First-principles data

According to r²SCAN+rVV10, monoclinic La₆Sb₅Te in C2/m, #12 has a states at Fermi level with spin-orbit coupling of 0.24 per eV per atom. At the r2SCAN level, CsNaSeO4 in P63 shows a formation energy of -1.5 eV per atom. According to r2SCAN, hexagonal TaNi₆Al in P6₃/mmc, #194 has a mean Bader basin volume (Ta) of 12.4 Å³, a mean Bader basin volume (Ni) of 12.3 Å³ and a mean Bader basin volume (Al) of 5.2 Å³. At the r2SCAN level, MgCuSn in P63mc shows a permittivity at 633 nm (ε1) of 2.8 and a permittivity at 633 nm (ε2) of 15. According to r2SCAN, monoclinic Mo₂Pd₈Cu in C2/m, #12 has a bulk modulus of 199 GPa. According to r2SCAN, trigonal Rb₃AcU₂O₉ in P-3m1, #164 has a formation energy of -3.1 eV per atom. According to r2SCAN, tetragonal MgRh₂Bi in P4/mmm, #123 has a states at Fermi level with spin-orbit coupling of 0.33 per eV per atom. According to r2SCAN, orthorhombic Sr₃Pd₄As₄ in Immm, #71 has a mean Bader charge (Sr) of 1.43 e, a mean Bader charge (Pd) of -0.48 e and a mean Bader charge (As) of -0.60 e. According to r2SCAN, orthorhombic Pd₂AuAs in Cmcm, #63 has a field gradient Vzz (As) of -9.45 ×10²¹ V/m², a field gradient's asymmetry (As) of 0.43, a quadrupole coupling size (As) of 71.1 MHz and a highest NQR line (As) of 36.6 MHz. According to r²SCAN shifted to the HSE06 gap, monoclinic MgCrPaO₆ in C2, #5 has a refractive index at 589 nm (along b) of 2.34, a refractive index at 589 nm (at 39° from c) of 2.51 and a refractive index at 589 nm (at 36° from a) of 2.94. According to r2SCAN, tetragonal RhIn₃ in P4₂/mnm, #136 (remark: metallic, and in good metals electrons carry most of the heat) has an electronic thermal conductivity by Wiedemann Franz at 300 K of 10 W/(m K), a bulk over shear modulus of 1.80, a longitudinal sound speed of 4.28 km/s, a transverse sound speed of 2.42 km/s, a mean sound speed of 2.69 km/s, a Debye temperature of 285 K and a minimum lattice thermal conductivity of 0.64 W/(m K). According to r2SCAN, tetragonal MnNi₂Au in P4/mmm, #123 has a mean Bader charge (Mn) of 0.84 e, a mean Bader charge (Ni) of 0.00 e and a mean Bader charge (Au) of -0.84 e. At the r2SCAN level, monoclinic Y₃Cu₂Ag₄ in C2/m, #12 shows a reflectance (450 nm) of 41 %, a reflectance (550 nm) of 67 %, a reflectance (633 nm) of 74 % and a reflectance (650 nm) of 74 %. According to r2SCAN, orthorhombic Ca₃AgAu₂ in Cmmm, #65 has a nearest neighbours (Ca–Au) of 3.08 Å and a nearest neighbours (Ca–Ag) of 3.14 Å. According to r2SCAN, tetragonal AcAg₂Ge₂ in I4/mmm, #139 has an interband ε2 (0.5 eV) of 9.9, an interband ε2 (0.75 eV) of 31, an interband ε2 (1 eV) of 34, an interband ε2 (1.25 eV) of 21, an interband ε2 (1.5 eV) of 17 and an interband ε2 (2 eV) of 12. According to HSE06, rhombohedral CsTl₂GaF₆ in R-3m, #166 has a calculated least direct gap of 5.79 eV, a calculated band gap with spin-orbit coupling of 5.58 eV and a calculated least direct gap with spin-orbit coupling of 5.61 eV. At the r2SCAN level, monoclinic K₂Na₂Eu₄Nb₂O₁₃ in C2/c, #15 shows a magnetisation of 0.82 T. At the r2SCAN level, monoclinic Zr₂IrSi₂ in C2/m, #12 shows a reflectance (450 nm) of 48 %, a reflectance (550 nm) of 48 %, a reflectance (633 nm) of 51 % and a reflectance (650 nm) of 50 %. At the r2SCAN level, NpCuAs2 in P4/nmm shows a formation energy of -0.8 eV per atom. At the r2SCAN level, monoclinic YSc₅As₆ in C2/m, #12 shows a plasma frequency of 2.46 eV, a rms Fermi velocity of 6.97 ×10⁵ m/s, a resistivity times mean free path of 57.7 ×10⁻¹⁶ Ω m², a lowest plasma frequency of 2.45 eV, a highest plasma frequency of 2.48 eV and a resistivity times mean free path along best axis of 56.7 ×10⁻¹⁶ Ω m². At the r2SCAN level, orthorhombic BaSrAg₃ in Cmcm, #63 shows an absorption of a small sphere in water (400 to 700 nm) of 40 μm²/μm³ and an absorption of a small sphere in water (700 to 1350 nm) of 7.1 μm²/μm³. According to r²SCAN+U, melilite-type Sr₂CoGe₂O₇ has an electron mass (in the ab plane) of 0.44 m_e and an electron mass (along c) of 0.44 m_e. At the r²SCAN+rVV10 shifted to the HSE06 gap level, orthorhombic TlAtCl₄ in Fddd, #70 shows an onset of direct absorption at 1 per μm of 2.99 eV, a calculated onset above band gap of 0.38 eV, an onset of direct absorption at 10 per μm of 4.07 eV, a direct absorption at 589 nm of 0.00 per μm and an efficiency of an ideal solar cell 0.5 μm thick by direct absorption of 3.8 %. According to HSE06, orthorhombic Al(SeH)Se in Pma2, #28 has a calculated band gap of 3.8 eV.